DFT results

YLuZn$_{17}$ (R3m) | PET-OMat-S (machine-learned potential) | transverse acoustic velocity v$_{T}$ in polycrystalline form 2.411 km s⁻¹ | Debye temperature (elastic) 316.9 K
Y3LuNi4Sb4 (P-43m) | PET-OMat-S (machine-learned potential) | transverse acoustic velocity v$_{T}$ in polycrystalline form 2.811 km s⁻¹ | Debye temperature (elastic) 335.3 K
Ca8Bi3SbO2 (Amm2) | SevenNet-0 (machine-learned potential) | transverse acoustic velocity v$_{T}$ in polycrystalline form 2.074 km s⁻¹ | Debye temperature (elastic) 229.9 K
ordered NiGe$_{0.5}$Si$_{0.5}$ (Pmm2) | PBE | transverse acoustic velocity v$_{T}$ in polycrystalline form 2.312 km s⁻¹ | Debye temperature (elastic) 334.4 K
Au$_{2}$Ag$_{5}$PdIn$_{2}$ (Pm) | SevenNet-l3i5 (machine-learned potential) | transverse acoustic velocity v$_{T}$ in polycrystalline form 1.036 km s⁻¹ | Debye temperature (elastic) 131.7 K
CoPdNi6Ge4Si4 (Cm) | PET-OMat-S (machine-learned potential) | transverse acoustic velocity v$_{T}$ in polycrystalline form 2.852 km s⁻¹ | Debye temperature (elastic) 402.6 K
Cd$_{3}$Hg$_{3}$S$_{3}$Te$_{2}$Se (P31m) | PET-OMAD-S (machine-learned potential) | transverse acoustic velocity v$_{T}$ in polycrystalline form 1.422 km s⁻¹ | Debye temperature (elastic) 156.2 K
CdPbSe$_{2}$ (P4/mmm) | optB88-vdW | transverse acoustic velocity v$_{T}$ in polycrystalline form 1.870 km s⁻¹ | Debye temperature (elastic) 205.3 K
ZrSc$_{3}$B$_{2}$C$_{4}$ (Amm2) | PET-OMAD-S (machine-learned potential) | transverse acoustic velocity v$_{T}$ in polycrystalline form 4.210 km s⁻¹ | Debye temperature (elastic) 618.9 K
ZnNi$_{3}$O$_{4}$ (Pm$\bar{3}$m) | PET-OMat-S (machine-learned potential) (remark: not the ground state) | transverse acoustic velocity v$_{T}$ in polycrystalline form 3.532 km s⁻¹ | Debye temperature (elastic) 552.5 K
ordered Al$_{0.75}$Ga$_{0.25}$As (P$\bar{4}$3m) | PBE | transverse acoustic velocity v$_{T}$ in polycrystalline form 3.178 km s⁻¹ | Debye temperature (elastic) 366.1 K
Mg3Zn3S2Se3Te (Pm) | MACE-MPA-0 (machine-learned potential) | transverse acoustic velocity v$_{T}$ in polycrystalline form 2.235 km s⁻¹ | Debye temperature (elastic) 254.4 K
ZnCdAl$_{4}$O$_{8}$ (F$\bar{4}$3m) | MACE-MPA-0+D3(BJ) (machine-learned potential) | transverse acoustic velocity v$_{T}$ in polycrystalline form 3.979 km s⁻¹ | Debye temperature (elastic) 614.3 K
Hf$_{3}$Zr$_{3}$CN$_{5}$ (P31m) | PET-MAD-S 1.6 (machine-learned potential) | transverse acoustic velocity v$_{T}$ in polycrystalline form 3.976 km s⁻¹ | Debye temperature (elastic) 573.3 K
Li$_{2}$BiSbO$_{6}$ (R3) | SevenNet-l3i5 (machine-learned potential) | transverse acoustic velocity v$_{T}$ in polycrystalline form 1.894 km s⁻¹ | Debye temperature (elastic) 274.0 K
Pd2SiGe (Pmc21) | PET-OMAD-S (machine-learned potential) | transverse acoustic velocity v$_{T}$ in polycrystalline form 2.471 km s⁻¹ | Debye temperature (elastic) 333.7 K
Pt$_{2}$Bi$_{3}$P (P2$_{1}$) | PET-OMat-S (machine-learned potential) | transverse acoustic velocity v$_{T}$ in polycrystalline form 1.444 km s⁻¹ | Debye temperature (elastic) 168.5 K
TaNb$_{5}$O$_{15}$ (P1) | SevenNet-0+D3(BJ) (machine-learned potential) | transverse acoustic velocity v$_{T}$ in polycrystalline form 2.884 km s⁻¹ | Debye temperature (elastic) 406.1 K
Ta$_{5}$Sb$_{2}$As$_{2}$ (C2/m) | PET-OMAD-S (machine-learned potential) | transverse acoustic velocity v$_{T}$ in polycrystalline form 2.359 km s⁻¹ | Debye temperature (elastic) 291.7 K
Mo$_{3}$Al$_{3}$Si$_{2}$Ge (C2) | PET-OMat-S (machine-learned potential) | transverse acoustic velocity v$_{T}$ in polycrystalline form 4.020 km s⁻¹ | Debye temperature (elastic) 542.6 K
HfZr$_{3}$Se$_{7}$S (C2) | PET-OMAD-S (machine-learned potential) | transverse acoustic velocity v$_{T}$ in polycrystalline form 2.428 km s⁻¹ | Debye temperature (elastic) 274.4 K
La$_{2}$AlGaO$_{6}$ (C2/m) | r2SCAN+D3(BJ) | transverse acoustic velocity v$_{T}$ in polycrystalline form 2.939 km s⁻¹ | Debye temperature (elastic) 440.0 K
Na$_{4}$MgZnSi$_{2}$O$_{8}$ (P1) | MACE-MPA-0 (machine-learned potential) | transverse acoustic velocity v$_{T}$ in polycrystalline form 3.499 km s⁻¹ | Debye temperature (elastic) 492.1 K
K4Sn5Si7P12 (Pm) | PET-OMAD-S (machine-learned potential) | transverse acoustic velocity v$_{T}$ in polycrystalline form 2.246 km s⁻¹ | Debye temperature (elastic) 256.0 K
Mg$_{8}$ZnCdO$_{10}$ (C2/m) | MACE-MPA-0 (machine-learned potential) | transverse acoustic velocity v$_{T}$ in polycrystalline form 4.597 km s⁻¹ | Debye temperature (elastic) 701.3 K
Cd$_{12}$S$_{9}$Te$_{2}$Se (P31m) | Stillinger-Weber (force field) | transverse acoustic velocity v$_{T}$ in polycrystalline form 2.607 km s⁻¹ | Debye temperature (elastic) 289.1 K
Hf2TiSi3C6 (Cm) | PET-MAD-S 1.6+D3(BJ) (machine-learned potential) | transverse acoustic velocity v$_{T}$ in polycrystalline form 3.432 km s⁻¹ | Debye temperature (elastic) 494.1 K
RbKTc$_{2}$O$_{8}$ (I$\bar{4}$) | SevenNet-l3i5 (machine-learned potential) | transverse acoustic velocity v$_{T}$ in polycrystalline form 1.611 km s⁻¹ | Debye temperature (elastic) 199.2 K
ordered CaI$_{1.25}$Br$_{0.75}$ (Cm) | PET-OMat-S (machine-learned potential) | transverse acoustic velocity v$_{T}$ in polycrystalline form 1.391 km s⁻¹ | Debye temperature (elastic) 134.2 K
MgCdCu4Si2Se8 (Pm) | MACE-MPA-0 (machine-learned potential) | transverse acoustic velocity v$_{T}$ in polycrystalline form 2.022 km s⁻¹ | Debye temperature (elastic) 238.0 K
ScInGa$_{2}$Al$_{4}$O$_{12}$ (P1) | MACE-MPA-0 (machine-learned potential) | transverse acoustic velocity v$_{T}$ in polycrystalline form 4.042 km s⁻¹ | Debye temperature (elastic) 602.0 K
B2TaNbO8 (I-4m2) | MACE-MPA-0+D3(BJ) (machine-learned potential) | transverse acoustic velocity v$_{T}$ in polycrystalline form 4.652 km s⁻¹ | Debye temperature (elastic) 741.0 K